1. rhombohedral SbCr$_{2}$AlO$_{6}$ (R3, #146): MACE-MPA-0+D3(BJ) (machine-learned potential) shear modulus (Hill average) 66.27 GPa, Young's modulus (Hill average) 177.3 GPa, elastic constant C11 291.9 GPa, elastic constant C12 161.0 GPa, elastic constant C13 128.1 GPa, elastic constant C33 237.1 GPa
2. tetragonal ScPt$_{6}$Zn (P4/mmm, #123): SevenNet-l3i5 (machine-learned potential) (remark: without LO-TO splitting) highest zone-center phonon frequency 237 cm-1
3. cubic CoIr$_{3}$ (Pm$\bar{3}$m, #221), under biaxial strain of +1.2% in the (001) plane: r2SCAN volume 13.5 Å³/atom
4. Ti2WAl2 (C2/m): HSE06 bulk modulus 146 GPa
5. Rh6Cu3AlIn2 (C2/m): PBEsol bulk modulus 199 GPa
6. RbTe (P-62m), at 1 GPa: PBEsol (remark: doubtful: the gap is so narrow that the bands may be inverted) mean electron effective mass 0.19 m_e
7. rhombohedral Cu$_{3}$AuS$_{2}$ (R32, #155): LDA computed smallest direct gap 1.368 eV
8. tetragonal TaRhCo$_{2}$ (P4/mmm, #123), under biaxial strain of -3% in the (100) plane: PBEsol density of states within about 0.2 eV of the Fermi level 0.895 states/eV per atom, mean Fermi velocity 3.014 10⁵ m/s, energy relative to the unstrained cell 32.57 meV/atom, mean in-plane stress, positive in tension -14.18 GPa
9. monoclinic Co$_{4}$PtNi$_{3}$ (C2/m, #12), -2.25% (100) biaxial strain, out-of-plane dimension fixed: PBEsol net magnetic moment 1.13 μB/atom
10. HfV2N (Cmmm), on the lattice of HfTi2N: BLYP density of states within about 0.2 eV of the Fermi level 1.190 states/eV per atom, mean Fermi velocity 1.970 10⁵ m/s, spin polarisation near the Fermi level 4.14 %, largest spin moment on one atom 0.244 μB
11. fluorite-type silicon(IV) oxide: HSE06 density 4.351 g/cm³, mean distance to the nearest neighbour 1.953 Å, lattice constant a 4.510 Å, shortest distance from Si to another atom 1.953 Å; vs experimental value: SiO2 (α): density 2.6 g/cm³
12. Ca2ZnSb2 (C2/m), +2% biaxial strain in the (010) plane: PBEsol computed band gap 0.00 eV
13. Pb4SSe2Te (Cmmm): HSE06 energy relative to the P2/m order -15.54 meV/atom
14. orthorhombic Fe$_{3}$Co$_{3}$Pt$_{2}$ (Fmmm, #69), under biaxial strain of -1.5% in the (010) plane: EAM (force field) volume 11.8 Å³/atom
15. BeCdGe2P4 (I-4): PET-OMAD-S (machine-learned potential) formation energy -0.16 eV/atom
16. C13H6S12 (P-1), at 0.5 GPa: LDA computed band gap 0.69 eV